First-principles data

Compound, Symmetry, Case, Theory, Remark, Result
β-Ga2O3, C2/m, "Zr on Ga's site, octahedral Ga site, charge +1, no free-carrier scattering, 1e20 defects/cm³, averaged over directions", r2SCAN + T-matrix and Boltzmann transport, this method missed its lab check on dopants that give free carriers; the defect's scattering is probably a little low, phonon thermal conductivity at 300 K with mean free paths limited to 20 nm by boundary scattering 5.56 W/m·K; phonon thermal conductivity at 300 K with mean free paths limited to 100 nm by boundary scattering 8.78 W/m·K; phonon thermal conductivity at 300 K with mean free paths limited to 1000 nm by boundary scattering 13.1 W/m·K
wurtzite AlN, P63mc, "As on Al's site, neutral, averaged over directions", r2SCAN + T-matrix and Boltzmann transport, this method missed its lab check, lattice contribution to the thermal conductivity at 300 K with 1 × 10¹⁷ defects per cm³ 342 W/m·K; lattice thermal conductivity (LTC) with 1 × 10^18 defects/cm^3 at T = 300 K 327 W/m·K; phononic thermal conductivity at 300 K with 1 × 10¹⁹ defects per cubic centimetre 255 W/m·K; lattice thermal conductivity at 300 K for a defect concentration of 1 × 10²⁰ cm⁻³ 119 W/m·K; lattice part of the thermal conductivity at 300 K with 1 × 10²¹ defects per cm³ 37.1 W/m·K
zinc-blende BP, F-43m, "Sb on B's site, neutral, 1e20 defects/cm³", r2SCAN + T-matrix and Boltzmann transport, "this method missed its lab check; rough, as its electronic state depends on the k-points", phonon thermal conductivity at 300 K with mean free paths limited to 20 nm by boundary scattering 25.8 W/m·K; phonon thermal conductivity at 300 K with mean free paths limited to 100 nm by boundary scattering 54.9 W/m·K; phonon thermal conductivity at 300 K with mean free paths limited to 1000 nm by boundary scattering 85.5 W/m·K
3C-SiC, "F-43m, no. 216", "Ni interstitial defect (Ni(i)), electrically neutral", PBEsol (partly with r2SCAN force constants) + T-matrix and Boltzmann transport, the same calculation in r2SCAN missed its lab check; may not be converged in the phonon mesh, lattice contribution to the thermal conductivity at 300 K with 1 × 10¹⁷ defects per cm³ 480 W/m·K; lattice thermal conductivity (LTC) with 1 × 10^18 defects/cm^3 at T = 300 K 459 W/m·K; phononic thermal conductivity at 300 K with 1 × 10¹⁹ defects per cubic centimetre 373 W/m·K; lattice thermal conductivity at 300 K for a defect concentration of 1 × 10²⁰ cm⁻³ 215 W/m·K; lattice part of the thermal conductivity at 300 K with 1 × 10²¹ defects per cm³ 83.1 W/m·K
ZnInGaO4, R3m, "La on Zn's site, ordered model, charge +1, no free-carrier scattering, 1e20 defects/cm³, averaged over directions", HSE06 (partly with r2SCAN force constants) + T-matrix and Boltzmann transport, "the same calculation in r2SCAN missed its lab check on dopants that give free carriers; the real, disordered material conducts heat much less well", lattice thermal conductivity κL at 300 K in the mass-only approximation for defect scattering 21.7 W/m·K
AlSb, F-43m, "Ga on Al's site, neutral, 1e20 defects/cm³", r2SCAN + T-matrix and Boltzmann transport, this method missed its lab check, lattice thermal conductivity κL at 300 K in the mass-only approximation for defect scattering 48.7 W/m·K; phonon thermal conductivity at 300 K with defect-induced force-constant changes but no mass difference 60.8 W/m·K
zinc-blende InAs, -, "P-for-As substitution (P(As)), electrically neutral", r2SCAN + T-matrix and Boltzmann transport, this method missed its lab check; the host's gap nearly or wholly closes in this functional, lattice contribution to the thermal conductivity at 300 K with 1 × 10¹⁷ defects per cm³ 24.2 W/m·K; lattice thermal conductivity (LTC) with 1 × 10^18 defects/cm^3 at T = 300 K 24.1 W/m·K; phononic thermal conductivity at 300 K with 1 × 10¹⁹ defects per cubic centimetre 23.9 W/m·K; lattice thermal conductivity at 300 K for a defect concentration of 1 × 10²⁰ cm⁻³ 21.9 W/m·K; lattice part of the thermal conductivity at 300 K with 1 × 10²¹ defects per cm³ 14.7 W/m·K
beta-Si3N4, P63/m, "Pt on Si's site, charge -4, Pt relaxed off the site, no free-carrier scattering, 1e20 defects/cm³", r2SCAN + T-matrix and Boltzmann transport, this method missed its lab check on dopants that give free carriers; the defect's scattering is probably a little low; this method makes the pure crystal's conductivity far too high, lattice thermal conductivity perpendicular to the c axis at 300 K 34.4 W/m·K; κph(300 K) along c 61.1 W/m·K